We ran DFT-HSE06 on a neutral F self-interstitial (F_i) in CsSc2F7 in Cmmm, No. 65 (30-atom cell, chemical potentials of the pure elements) (remark: doubtful: it includes the strain energy of another functional's geometry) and found that its ΔEf is 0.7 eV.

When V4NiGa in Cmmm, No. 65 is calculated with PET-OMAD-S (machine-learned potential), the cell volume per atom is 13 Å^3/atom.

When CsKNiCl5 in Imm2, No. 44 is calculated with DFT-PBEsol, the cell volume per atom is 29 Å^3/atom.

When TaNb10 in C2/m, No. 12 is calculated with DFT-r2SCAN, the cell volume per atom is 18 Å^3/atom.

When a neutral Sn-on-As antisite in Ba2GaSnAs in P-1 (30-atom cell) is calculated with LC-ωPBE, the total spin magnetic moment of the cell is 1 μ_B and the largest on-site spin moment is 0.313 μ_B.

When a (101) film of Ca3W2N6 (about 8 Å thick (on the ordered crystal's own axes)) is calculated with DFT-PBEsol, the calculated band-gap energy is 1.0 eV.

We ran DFT-r2SCAN on Y2PTe in R-3m, No. 166 and found that its density of electronic states g(E) within roughly 0.4 eV on either side of the Fermi level is 0.352 states/eV per atom.

We ran TM on a (100) surface slab of Pd4AgSn (thickness t ≈ 8 Å (ordered-cell indices)) and found that its calculated band-gap energy is 0.0 eV.